Calculated properties

Calculations on NdNi2Al5 (Immm, #71) with MACE-MPA-0 (machine-learned potential) yield a volume of 16.9 Å³/atom.